Simulation summary

LAK on r2SCAN geometries predicts that an O atom (bonded to 1 In and 3 Zn; 3.30 Å from the defect) at an O vacancy holding two H (charge 0; as two H on metals; the missing O was bonded to 1 In and 3 Zn; nearest metals Zn at 1.9 Å, Zn at 2.0 Å, In at 2.1 Å, Zn at 2.7 Å and Zn at 2.9 Å) in amorphous In-Zn-O with In:Zn = 1:2 (remark: such values missed their lab check; a learned potential made the glass) has a ¹⁷O C_Q of 0.92 MHz.
LAK on r2SCAN geometries gives an O atom (bonded to 4 In; 3.98 Å from the defect) at an O vacancy with one H 2.5 Å away (charge -1; as H on metal; the missing O was bonded to 2 In and 2 Zn; the metals nearest to the vacant site are In at 1.7 Å, Zn at 1.8 Å, In at 2.1 Å, Zn at 2.3 Å and Ga at 3.4 Å) in a-InGaZnO4 at a low density of 5.24 g/cm³ (remark: such values missed their lab check; a learned potential made the glass; it may ionize in a larger cell; metals trap two of the electrons, and in HSE06 such forms are almost never as stable as charge +1) a ¹⁷O C_Q of -2.17 MHz.